When an antimony atom occupying a tellurium lattice site (SbTe) (next to 3 Re) in rhombohedral Re3TaS4Te4 (space group R3m, no. 160) (1/16 substitution) is calculated with r2SCAN, the density of states within about 0.4 eV of the Fermi level is 0.410 states/eV per atom.

When the tetragonal molybdenum monoboride(100) surface (space group I41/amd, no. 141) (4.7 Å slab) is calculated with SevenNet-l3i5 (machine-learned potential), the surface energy is 2.83 J/m2.

When a sheet of rhombohedral Te2Se (space group R3m, no. 160) (thickness 1 layer) is calculated with HSEsol, the calculated smallest direct gap is 1.454 eV and the hole mass (harmonic mean over directions) is 0.590 m_e.

When a neutral S interstitial in HfZrS4 (space group C2/c) (36-atom cell, from the pure elements) is calculated with rVV10, the formation energy is 1.15 eV.

We ran BEEF-vdW on a copper atom occupying an iridium lattice site (CuIr) in orthorhombic iridium monoboride (space group Cmcm, no. 63) (1/16 substitution) and found that its density of states within about 0.4 eV of the Fermi level is 0.207 states/eV per atom.

When a neutral lanthanum-on-magnesium antisite defect (LaMg) in tetragonal PtLaMgGe2 (space group I-4m2, no. 119) (cell size N_atoms = 25) is calculated with r²SCAN+SOC, the density of states within about 0.4 eV of the Fermi level is 0.281 states/eV per atom.

We ran DSH on W2VReS8 (space group Imm2) and found that its calculated band gap is 1.00 eV.

When a tellurium atom occupying a sulfur lattice site (TeS) (site 2 of 2) in rhombohedral La8As3PS4 (space group R-3m, no. 166) (1/8 substitution) is calculated with r2SCAN, the lattice constant a is 8.601 Å, the lattice constant c is 20.97 Å, the mean distance from the doped site to its 6 nearest neighbours is 3.164 Å and the change in volume per atom is 2.003 %.

We ran HSE12s on a sheet of monoclinic In2Bi2Sb2Te9 (space group C2/m, no. 12) (thickness 1 layer) and found that its ionization energy is 5.40 eV.

We ran LDA on the cubic AlCo2Zr(110) surface (space group Fm-3m, no. 225) (8.5 Å slab) and found that its work function is 4.30 eV.

We ran r²SCAN-L on Ba3SrS2H4 (space group Cm) and found that its energy of mixing from Ba2SH2 and Sr2SH2 in the P-3m1 structure is 9.456 meV/atom.

When a neutral Au vacancy in Ta2Ir2Au (space group P4/mbm) (30-atom cell) is calculated with r2SCAN, the density of states within about 0.4 eV of the Fermi level is 0.561 states/eV per atom.